DFT results

Formula	Symmetry	System	Functional	Softest optical mode frequency at q = 0 (negative if unstable) [cm⁻¹]
K2CuAuO4	Amm2	on the lattice of Rb2CuAuO4	r²SCAN	62.69
BiSbSSe₂	P3m1	in the unit cell of InSbSSe₂	r²SCAN+D3(BJ)	51.57